Calculated properties

Within CCSD(T)//ωB97X-D3(BJ), gaseous SiMe3(OtBu) (name: (tert-butoxy)trimethylsilane) (remark: not checked against measurements) is found to have an ionization energy without geometry relaxation of 9.68 eV and an adiabatic ionization energy (AIE) of 9.09 eV.
Within r2SCAN on HSE06 geometries, an O vacancy paired with Ga incorporated on the Zr sublattice in monoclinic zirconium oxide (charge -2, spin 1/2, on the O site with 3 Zr at a mean 2.09 Å, about C1 symmetry, nucleus: O with 3 Zr at 2.04 to 2.18 Å, 3.82 Å from the atom with the most spin) is found to have a nuclear quadrupole coupling constant of ¹⁷O of 0.85 MHz and a spin density integrated over the atom's Voronoi cell of 0.013 electrons.
Within r2SCAN+rVV10//rev-vdW-DF2, CH<sub>2</sub>OH on acac-precovered Rh(211) (1.7 acac/nm²) (1.78 nm² cell, acac: acetylacetonate) (remark: the same calculation in rev-vdW-DF2 missed its lab check on clean surfaces; the slab's lower magnetic state isn't used; the clean surface's cell may differ in width) is found to have a ΔE<sub>ads</sub> relative to the clean surface (positive = weaker adsorption) of 0.02 eV.
Within PBEsol ΔSCF on r2SCAN+rVV10 geometries, a Si atom (in C6H16NSi; bonded to 2 H and N, and to N of the surface) of reacted SiH3(NiPr2) (split into C6H16NSi (on Al and N) and H (on Al)) on bare AlN(10-10) (coverage 1.08 per nm²) (remark: not checked against measurements; other products may be lower) is found to have a Si 2p3/2 photoelectron binding-energy shift ΔE<sub>b</sub>, taking Si bonded to 3 H and N in gaseous SiH<sub>3</sub>(NiPr<sub>2</sub>) as zero of 0.01 eV.